Computed values

The reaction Ru(dmbd)(CO)3 → Ru(dmbd)(CO)2* + CO (Ru(dmbd)(CO)3 = tricarbonyl(2,3-dimethylbutadiene)ruthenium) on hydroxyl-covered (-111) face of monoclinic-phase HfO2 with 2.3 singly coordinated and 2.3 bridging OH species per nm² (at a gas pressure of 10 Pa, in a 1.31 nm² simulation cell) was studied in transition-state theory on HSE06-D3(BJ)//r2SCAN+rVV10 (remark: not checked against measurements; with estimated vibrations), where its Arrhenius desorption energy E_des of the gaseous product, T = 250 °C equals 0.59 eV and its log10 k_des (k_des in s⁻¹) for the gaseous product at 250 °C equals 8.0. Within transition-state theory on r2SCAN+rVV10, MoCl5 adsorbed on a full inhibitor layer of butylsilane (bound by SiH3(nBu) → SiC4H11* + ½ H2; 5.6 per nm²), less one molecule per cell, on TiN (100), bare (at a gas pressure of 10 Pa, in a 1.78 nm² simulation cell) (remark: not checked against measurements; the adsorbed precursor is ionized, so this holds only at about one per cell; with estimated vibrations) is found to have a common logarithm of the fraction of sites occupied by the intact molecule at equilibrium at 400 °C, disregarding reactions of -5.3.